Computed values

orthorhombic Sr2Pd2Ag (space group #71)
functional: DFT-r2SCAN
strontium 4d density of states at the Fermi energy per eV per strontium atom: 0.30
palladium 4d density of states at the Fermi energy per eV per palladium atom: 0.11
silver 4d density of states at the Fermi energy per eV per silver atom: 0.037

tetragonal Sr2Au4In3Bi (space group #115)
functional: DFT-r2SCAN
interband contribution to ε_2 at 3 eV: 8.8
interband contribution to ε_2 at 5 eV: 6.1

tetragonal In2SbSe (space group #123)
functional: r2SCAN+rVV10
bulk modulus B_0: 62 GPa

rhombohedral CoSc2SnO6 (space group #146)
functional: r2SCAN+U
m*_DOS (electrons): 0.57 m_e
effective DOS N_c (T = 300 K): 1.1e+19 cm^-3
separation between the lowest conduction band and the next one of the same spin: 0.22 eV
hole effective mass m_p*: 40 m_e
hole DOS effective mass: 32 m_e
300 K effective density of valence-band states N_V: 4.5e+21 cm^-3

MgBeSn2P4 (space group I-4)
functional: r2SCAN + SOC
SOC-corrected r2SCAN band gap: 1.43 eV

orthorhombic Ir2GeAs (space group #26)
functional: DFT-r2SCAN
remark: metallic, and in good metals electrons carry most of the heat
Pugh's ratio B/G: 2.43
speed of sound (longitudinal): 4.61 km s⁻¹
shear-wave speed c_s: 2.38 km s⁻¹
average elastic wave velocity v_m: 2.66 km s⁻¹
Debye temperature (Θ_D): 316 K
minimal lattice thermal conductivity (k_min): 0.83 W/m-K

Fr2NaGdI6 (space group Fm-3m)
functional: r2SCAN+rVV10 shifted to the HSE06 gap
long-wavelength index of refraction: 1.86
clamped-ion dielectric permittivity ε(∞): 3.46
refractive index at 589 nm: 1.91
ν_d: 26
photon energy hν at the 1 per micron onset of direct absorption: 4.03 eV
theoretical absorption threshold measured from the band-gap energy: 0.07 eV

monoclinic BaPtSn (space group #12)
functional: DFT-r2SCAN
unscreened Drude plasma energy: 3.23 eV
smallest principal Drude plasma energy ħω_p: 1.96 eV
energy of the lowest plasmon mode: 11.00 eV
fraction of incident sunlight absorbed by an opaque specimen: 50 %
light transmittance τ_v of a 10 nm layer: 40 %
bandwidth of hyperbolic dispersion: 0.00 eV